* bilayer of a-HfO2 on top of a-InGaZnO4, O atom (bonded to 1 O at 1.30 Å and 1 Hf at 2.31 Å with an angle of 112°; 1.7 Å from the defect's centre; 1.2 Å into the amorphous InGaZnO4 from the interface) at a Ga vacancy with added 2 H (charge +2; spin moment 1 μB; 2.3 Å into the amorphous InGaZnO4 from the interface) in a stack: HSE06 hybrid DFT (remark: one small model of the interface; includes a wider rearrangement of the stack; atoms move off their sites) intrinsic-atomic-orbital (IAO) charge of O (ground state) -0.22 e
* amorphous Al2O3 on amorphous InGaZn4O7, O atom (bonded to 1 H at 0.96 Å, 1 Zn at 1.92 Å and 1 In at 2.19 Å; bonded to the added H; 5.9 Å into the amorphous InGaZn4O7 from the interface) at Sn on Zn's site with added H (charge +1; 6.2 Å into the amorphous InGaZn4O7 from the interface) in a stack: HSE06 hybrid DFT (remark: one small model of the interface; includes a wider rearrangement of the stack) intrinsic-atomic-orbital (IAO) charge of O (ground state) -0.94 e
* amorphous Al2O3 on bixbyite In2O3(001), O atom (bonded to 4 Al at 1.85 to 2.11 Å; 4.6 Å from the defect's centre; 5.1 Å into the amorphous Al2O3 from the interface) at an O vacancy (charge 0; 1.9 Å into the amorphous Al2O3 from the interface) in a stack: HSE06 hybrid DFT (remark: one small model of the interface) intrinsic-atomic-orbital (IAO) charge of O (ground state) -0.86 e
* (001) silicon with HfO2 over an interlayer of SiO2, O atom (bonded to 2 Si at 1.65 to 1.66 Å with an angle of 142°; 5.8 Å from the defect's centre; 0.1 Å into the Si from the Si/SiO2 interface at the channel's upper face) at interstitial H (charge 0; spin moment 1 μB; 1.4 Å into the amorphous SiO2 from the Si/SiO2 interface at the channel's upper face) in a stack: HSE06 hybrid DFT (remark: one small model of the interface) intrinsic-atomic-orbital (IAO) charge of O (ground state) -0.89 e
* bilayer of a-HfO2 on top of a-In3GaZn2O8, O atom (bonded to 1 O at 1.45 Å and 2 Hf at 2.05 to 2.23 Å; bonded to the added O; 0.9 Å into the amorphous HfO2 from the interface) at interstitial O (charge 0; 1.0 Å into the amorphous HfO2 from the interface) in a stack: HSE06 hybrid DFT (remark: one small model of the interface) intrinsic-atomic-orbital (IAO) charge of O (ground state) -0.45 e
* SiO2/GaN (polar faces), O atom (bonded to 1 Si at 1.58 Å and 1 Ga at 1.85 Å with an angle of 115°; 2.6 Å from the defect's centre; 1.4 Å into the amorphous SiO2 from the interface at the N face (000-1) of GaN) at an O vacancy (charge 0; 1.7 Å into the amorphous SiO2 from the interface at the N face (000-1) of GaN) in a stack: HSE06 hybrid DFT (remark: one small model of the interface) intrinsic-atomic-orbital (IAO) charge of O (ground state) -0.87 e
* GeO2 film on the Ge(001) substrate, O atom (bonded to 2 Ge at 1.77 Å with an angle of 125°; 3.9 Å from the defect's centre; 5.0 Å into the amorphous GeO2 from the interface) at a Ge dangling bond (backed by three O) (charge 0; spin moment 1 μB; 3.6 Å into the amorphous GeO2 from the interface) in a stack: HSE06 hybrid DFT (remark: one small model of the interface) intrinsic-atomic-orbital (IAO) charge of O (ground state) -0.83 e
* Al2O3 film on the Al0.25Ga0.75N(0001) substrate, O atom (bonded to 2 Al at 1.82 to 1.83 Å and 1 Ga at 1.95 Å; 2.5 Å from the defect's centre; 1.0 Å into the amorphous Al2O3 from the interface at the Ga face (0001) of Al0.25Ga0.75N) at an O vacancy (charge +1; spin moment 1 μB; 3.0 Å into the amorphous Al2O3 from the interface at the Ga face (0001) of Al0.25Ga0.75N) in a stack: HSE06 hybrid DFT (remark: one small model of the interface; the glass has partly ordered) intrinsic-atomic-orbital (IAO) charge of O (ground state) -0.84 e